DFT results

N-incorporated SiO2 on the polar surfaces of 4H-SiC, Si atom (bonded to 4 O at 1.57 to 1.79 Å; 2.8 Å from the defect's centre; 5.0 Å into the amorphous SiO2 from the interface at the C face (000-1) of 4H-SiC) at an O vacancy (charge +2; 2.3 Å into the amorphous SiO2 from the interface at the C face (000-1) of 4H-SiC) in a stack / r²SCAN ΔSCF on HSE06 geometries (remark: atoms' shifts narrowly missed their lab check; one small model of the interface; the frozen core made Si's shifts 12% too large in test molecules; not converged with the cell's size) / Si 2p chemical shift relative to the same atom in the absence of the defect: 1.99 eV
SiO2/Si(110), Si atom (bonded to 2 O at 1.61 to 1.62 Å, 1 S at 2.11 Å and 1 Si at 2.33 Å; bonded to the added S; 1.3 Å into the amorphous SiO2 from the interface) at a Si dangling bond (backed by two O and one Si) with added SH (charge 0; 2.1 Å into the amorphous SiO2 from the interface) in a stack / PBEsol ΔSCF on HSE06 geometries (remark: atoms' shifts narrowly missed their lab check; one small model of the interface; the frozen core made Si's shifts 12% too large in test molecules; includes this model's interface dipole) / ΔE_B(Si 2p) referenced to the mean E_B inside the Si without the defect: 2.05 eV / Si 2p initial-state shift with respect to the average binding energy in the interior of the silicon without the defect: 0.98 eV / Si 2p BE shift due to core-hole screening, relative to the mean line inside the Si in the absence of the defect: 1.07 eV
HfO2/SiO2 gate stack on Si0.75Ge0.25(001) biaxially strained to Si, Si atom (bonded to 2 O at 1.59 to 1.62 Å, 1 Ge at 2.37 Å and 1 Si at 2.37 Å; bonded to the added O; 0.4 Å into the Si0.75Ge0.25 from the Si0.75Ge0.25/SiO2 interface at the channel's upper face) at a Si dangling bond (backed by one Ge, one O and one Si) with added O (charge -1; 0.3 Å into the amorphous SiO2 from the Si0.75Ge0.25/SiO2 interface at the channel's upper face) in a stack / PBEsol ΔSCF on HSE06 geometries (remark: atoms' shifts narrowly missed their lab check; one small model of the interface; the alloy is an ordered stand-in; the frozen core made Si's shifts 12% too large in test molecules) / shift in the silicon 2p core-electron binding energy from its mean inside the pristine Si0.75Ge0.25: 1.06 eV / Si 2p ΔBE (initial-state part, ref. mean BE inside Si0.75Ge0.25 without the defect): 0.34 eV / screening part of ΔBE(Si 2p) vs. avg. BE inside defect-free Si0.75Ge0.25: 0.72 eV